First-principles data

Crystal	Case	Functional	Remark	Result
AsH3 adsorbed on bare W(110)	coverage 0.88 per nm², intact	r2SCAN+rVV10	this method missed its lab check; at best metastable, as a reacted form is lower in r2SCAN+rVV10	E_slab+ads − E_slab − E_ads,free -1.26 eV
gas-phase dissociative ionization e⁻ + AlMe2(OSiMe3) → AlMe2 + OSiMe3⁺ (rearranged) + 2 e⁻	-	r2SCAN-D4//ωB97X-D3(BJ)	not checked against measurements	thermodynamic energy threshold E_thr at 0 K 11.74 eV
W native oxide, modeled as a-WO3 with 4.1 OH/nm²	full inhibitor layer of ethanol (bound by EtOH + OH* → C2H5O* + H2O), in-plane cell area 1.46 nm², areal density of 3.4 molecules/nm²	optB88-vdW//r2SCAN+rVV10	r2SCAN+rVV10 missed its lab check on layers' densities and losses; another form might fill its gaps; one patch of a glass that a learned potential made; this layer may not form	mean ΔEr per molecule -0.30 eV; reaction energy for re-adsorption of the most weakly bound molecule -0.05 eV
amorphous In-Zn oxide (In:Zn = 1:3)	O atom (bonded to 1 In and 3 Zn; 3.06 Å from the defect) at interstitial H (charge +1; as a hydroxyl; nearest metals Zn at 2.4 Å, Zn at 2.4 Å, Zn at 2.5 Å, Zn at 2.9 Å and Zn at 2.9 Å)	r²SCAN	not checked against measurements; a learned potential made the glass; without the cell's charged background, about 0.2 eV higher per unit of positive charge; with the core hole its sign may differ	initial-state O 1s core-level binding energy shift relative to the O average in the defect-free film 0.14 eV; initial-state ΔBE(O 1s) vs. the same atom without the defect 0.09 eV